Simulation summary

formula  symmetry  case  theory  remark  result
alpha-Al2O3  R-3c  Ga on Al's site next to La on Al's site, charge +2, spin 1, about C1 symmetry, nucleus: O with 4 Al at 1.87 to 2.24 Å and 1 O at 2.11 Å, 7.3 Å from the atom with the most spin  HSE06  -  ¹⁷O isotropic hyperfine coupling constant -28.3 MHz; electron–nuclear dipolar coupling constant T for ¹⁷O (A∥ = A_iso + 2T) -46.0 MHz; ¹⁷O quadrupole coupling constant -9.41 MHz; η_Q 0.35; Voronoi atomic spin population ρ 0.561 electrons; local s-channel spin population (PAW-sphere projection) 0.011 electrons
monoclinic hafnium dioxide  P2₁/c, No. 14  Pd substitutional on Hf (Pd_Hf), charge +2, spin 1, about C1 symmetry, nucleus: O with 3 Hf at 2.16 to 2.22 Å, 2.61 Å from the atom with the most spin  r²SCAN on HSE06 geometries  in a test radical the isotropic part was over 25% off the all-electron value  ¹⁷O isotropic hyperfine coupling constant -44.2 MHz; electron–nuclear dipolar coupling constant T for ¹⁷O (A∥ = A_iso + 2T) -54.4 MHz
HfZrO4  Pc  Ga on Hf's site next to a vacancy of O, polar orthorhombic phase, Hf and Zr in alternate (001) planes, charge 0, spin 1/2, on the O site with 2 Hf and 1 Zr at a mean 2.11 Å, about C1 symmetry, nucleus: O with 2 Zr at 2.09 to 2.21 Å, 1 Hf at 2.19 Å and 1 Ga at 2.27 Å, 2.27 Å from the atom with the most spin  r²SCAN on HSE06 geometries  this charge is never the stable one; in a test radical the isotropic part was over 25% off the all-electron value  ¹⁷O isotropic hyperfine coupling constant -12.8 MHz; electron–nuclear dipolar coupling constant T for ¹⁷O (A∥ = A_iso + 2T) -2.27 MHz
monoclinic zirconium oxide  P2₁/c, No. 14  Cr substitutional on Zr (Cr_Zr), charge +1, spin 1/2, about C1 symmetry, nucleus: O with 1 Cr at 1.78 Å and 2 Zr at 2.16 to 2.21 Å, 1.78 Å from the atom with the most spin  PBEsol on HSE06 geometries  -  ¹⁷O isotropic hyperfine coupling constant 2.52 MHz; electron–nuclear dipolar coupling constant T for ¹⁷O (A∥ = A_iso + 2T) -11.8 MHz; ¹⁷O quadrupole coupling constant -3.12 MHz; Voronoi atomic spin population ρ 0.040 electrons
wurtzite ZnO  P63mc  Ag on Zn's site next to Ga on Zn's site, charge +1, spin 1/2, about C1 symmetry, nucleus: O with 3 Zn at 1.93 to 1.99 Å and 1 Ag at 2.08 Å, 2.08 Å from the atom with the most spin  r²SCAN on HSE06 geometries  in a test radical the isotropic part was over 25% off the all-electron value  ¹⁷O isotropic hyperfine coupling constant -25.4 MHz; electron–nuclear dipolar coupling constant T for ¹⁷O (A∥ = A_iso + 2T) -23.5 MHz
hafnon (hafnium(IV) silicate)  -  P-Ti pair (P_Si–Ti_Hf), charge -1, spin 1, about Cs symmetry, nucleus: O with 1 Si at 1.61 Å, 1 Hf at 2.13 Å and 1 Ti at 2.22 Å, 2.22 Å from the atom with the most spin  r²SCAN on HSE06 geometries  in a test radical the isotropic part was over 25% off the all-electron value  ¹⁷O isotropic hyperfine coupling constant 1.18 MHz; electron–nuclear dipolar coupling constant T for ¹⁷O (A∥ = A_iso + 2T) 0.22 MHz
beta-gallia  -  Ca-Fe pair (Ca_Ga–Fe_Ga), charge +1, spin 3/2, on the Ga site with 6 O at a mean 2.00 Å and the Ga site with 6 O at a mean 2.00 Å, about C1 symmetry, nucleus: O with 1 Fe at 1.83 Å and 2 Ga at 1.90 to 2.02 Å, 1.83 Å from the atom with the most spin  DD-PBE0 on HSE06 geometries  the ground state is unsure  ¹⁷O isotropic hyperfine coupling constant -6.86 MHz; electron–nuclear dipolar coupling constant T for ¹⁷O (A∥ = A_iso + 2T) 6.94 MHz; ¹⁷O quadrupole coupling constant -6.64 MHz; Voronoi atomic spin population ρ 0.022 electrons
quartz (silicon(IV) oxide)  P3₂21, No. 154  C-K pair (C_O–Kᵢ), charge +1, spin 1, about C1 symmetry, nucleus: O with 2 Si at 1.62 to 1.63 Å and 1 K at 3.21 Å, 2.74 Å from the atom with the most spin  PBEsol on HSE06 geometries  -  ¹⁷O isotropic hyperfine coupling constant -12.8 MHz; electron–nuclear dipolar coupling constant T for ¹⁷O (A∥ = A_iso + 2T) -1.87 MHz; ¹⁷O quadrupole coupling constant -4.94 MHz; Voronoi atomic spin population ρ 0.034 electrons
tetragonal germanium oxide  -  Ag substitutional on Ge (Ag_Ge), charge 0, spin 1/2, about D2h symmetry, nucleus: O with 3 Ge at 1.86 to 1.89 Å, 4.38 Å from the atom with the most spin, mean of 2 alike  DD-PBE0 on HSE06 geometries  -  ¹⁷O isotropic hyperfine coupling constant -13.3 MHz; electron–nuclear dipolar coupling constant T for ¹⁷O (A∥ = A_iso + 2T) -4.01 MHz; ¹⁷O quadrupole coupling constant 7.86 MHz; Voronoi atomic spin population ρ 0.022 electrons
MgO  Fm-3m  Na on Mg's site next to a vacancy of Mg, charge +1, spin 2, about C2v symmetry, nucleus: O with 6 Mg at 2.07 to 2.14 Å, 2.81 Å from the atom with the most spin, mean of 2 alike  HSE06  -  ¹⁷O isotropic hyperfine coupling constant -1.76 MHz; electron–nuclear dipolar coupling constant T for ¹⁷O (A∥ = A_iso + 2T) -2.70 MHz; ¹⁷O quadrupole coupling constant -1.16 MHz; η_Q 0.42; Voronoi atomic spin population ρ 0.061 electrons; local s-channel spin population (PAW-sphere projection) 0.001 electrons
cubic yttrium(III) oxide  -  Al-Hf pair (Al_Y–Hf_Y), charge 0, spin 1/2, on the Y site with 6 O at a mean 2.28 Å and the Y site with 6 O at a mean 2.28 Å, about C1 symmetry, nucleus: O with 4 Y at 2.23 to 2.31 Å, 4.09 Å from the atom with the most spin  DD-PBE0 on HSE06 geometries  -  ¹⁷O isotropic hyperfine coupling constant -22.0 MHz; electron–nuclear dipolar coupling constant T for ¹⁷O (A∥ = A_iso + 2T) -4.26 MHz; Voronoi atomic spin population ρ 0.077 electrons